Simulation summary

Q: What does r2SCAN+SOC give for Cu3BiO4 in Pm-3n, no. 223?
A: The density of states within about 0.4 eV of the Fermi level is 0.413 states/eV per atom.

Q: What does PBEsol give for MgYRh2SnSi in C2/m, no. 12?
A: The formation energy is -0.81 eV per atom.

Task: estimate the PBEsol+DMFT result for MnO2 (manganese(IV) oxide) in Pnnm, no. 58.
Answer: largest lasting moment of a d shell in the paramagnet 2.882 μB and largest instantaneous moment of a d shell 3.088 μB

Q: What does HSE06+D3(BJ) give for silicon incorporated on the tin sublattice (SiSn) in BiGaSnTe in R3m, no. 160 (on 1 of 7 sublattice sites)?
A: The density of states within about 0.4 eV of the Fermi level is 0.053 states/eV per atom.

Q: What does HSE06 give for bismuth incorporated on the silicon sublattice (BiSi) (4-fold site) in Ca2MgCu4Si3 in P-4m2, no. 115 (on 1 of 12 sublattice sites)?
A: The density of states within about 0.4 eV of the Fermi level is 0.319 states/eV per atom.

Task: estimate the r²SCAN result for a neutral tin vacancy defect (VSn) (site 1 of 3) in SnSi3 in P3m1, no. 156 (in the silicon-rich limit, using a cell of 36 atoms).
Answer: formation energy 3.22 eV

Task: estimate the MACE-MPA-0 (machine-learned potential) result for BaCuGa2 in Cmcm.
Answer: volume 23.4 Å³ per atom

Task: estimate the GAM result for a (100)-oriented MoIr2 surface in Pnma, no. 62 (d_slab = 7.1 Å).
Answer: density of states within about 0.2 eV of the Fermi level 1.164 states/eV per atom

Q: What does r²SCAN give for the (010) surface plane of AlNbO4 (aluminium niobate) in P21212, no. 18 (d_slab = 9.9 Å)?
A: The ionization potential is 6.82 eV.

Q: What does HSE06 give for Ti4Fe3RuAl8 in P-43m?
A: The formation energy is -0.23 eV per atom.

Q: What does MACE-MPA-0 (machine-learned potential) give for SrCa3Ag3Pd in Pmm2, no. 25?
A: The transverse speed of sound in a polycrystal is 1.792 km/s and the elastic Debye temperature is 200.9 K.

Q: What does r2SCAN+D3(BJ) give for vanadium incorporated on the hafnium sublattice (site 5 of 5) in Hf5Se7Te3 in P3m1, no. 156 (on 1 of 15 sublattice sites) (remark: doubtful: it includes the strain energy of another functional's geometry)?
A: The substitution energy is 1.99 eV.

Task: estimate the PET-OMAD-S (machine-learned potential) result for HfZr3Ti4N8 in R3m, no. 160.
Answer: elastic constant C44 184.7 GPa and Poisson's ratio (Hill average) 0.254

Q: What does r²SCAN give for Ti substituting for Sc in Y5Sc4In4 in P-1 (1 in 8)?
A: The density of states within about 0.4 eV of the Fermi level is 0.948 states/eV per atom.

Q: What does r2SCAN+D3(BJ)-ATM give for Ag3GeS4 in Pmn21?
A: The density of states within about 0.4 eV of the Fermi level is 0.594 states/eV per atom.

Task: estimate the HSE06@PBE result for a (010)-oriented TaNbO5 surface in P21/m, no. 11 (d_slab = 7.7 Å).
Answer: electron affinity 3.29 eV